Simulation summary

- Ti4MoN4 (I4/m): r2SCAN volume per atom 10 A^3/atom
- orthorhombic Zn$_4$MnSe$_4$S (Imm2, orthorhombic): r2SCAN volume per atom 22 A^3/atom